Calculated properties

Ca3TiN3 [Cmcm]; GGA-PBEsol; volume: 16.2 Å^3/atom
CH3N3O2Se [P-1]; rVV10 (remark: doubtful); reciprocal of the direction-averaged inverse hole effective mass: 3.712 m0
Sr2UMnO6 [Fm-3m]; SevenNet-l3i5 (machine-learned potential); lowest q = 0 optical phonon frequency ν_opt (minus sign if imaginary): -173.4 cm^-1
Ti2Mo2CN [Imm2], -4.5% biaxial strain parallel to (100); WC; DOS near E_F (about ±0.2 eV): 0.752 states/eV per atom